Computed values

r2SCAN molecular dynamics run on α-cristobalite SiO2(101) with 4.9 Si-CH3 per nm², recoil ejection of Si(CH3) from the surface, kick along the outward normal to the group Si(CH3) as a whole, which has 3 Si-O bonds to the surface and whose Si lies 2.42 Å below the highest atom, 1.63 nm² cell at 0 K, one trajectory after a recoil of 27.35 eV, the departing fragment being the kicked atoms with any ligands that hung on them, less any that have broken away finished: rise of the departing fragment at a time of 4.89 fs = 0.53 Å, rise of the departing fragment at a time of 9.84 fs = 1.02 Å, rise of the departing fragment at a time of 15.82 fs = 1.52 Å, rise of the departing fragment at a time of 23.05 fs = 2.02 Å, rise of the departing fragment at a time of 31.38 fs = 2.51 Å, rise of the departing fragment at a time of 220.41 fs = 3.00 Å